Calculated properties

compound	symmetry	case	method	remark	calculated energy gap [eV]
AuCl3	P2_1/c	pressurized to 1 GPa	GW (G₀W₀@PBEsol)	-	2.63
CdHg2ZnTe4	I-4	(001) biaxial strain, ε = -0.8%	WC	doubtful: the gap is so narrow that the bands may be crossed or inverted	0.14